Calculated properties

InGaZnO₄ quenched into the amorphous state at 270 K ps⁻¹, Ga atom (neighbours O at 1.81, 1.82, 1.82 and 1.92 Å; nearest metal Zn at 2.89 Å; 2.36 Å from the defect) at interstitial H (charge +1; as a hydroxyl; nearest metals Ga at 2.4 Å, Zn at 2.6 Å, Ga at 2.6 Å, In at 2.7 Å and In at 2.7 Å) | LAK on r2SCAN geometries (remark: such values missed their lab check; a learned potential made the glass) | quadrupole coupling C_Q of ⁷¹Ga: 25.8 MHz | field-gradient asymmetry η: 0.48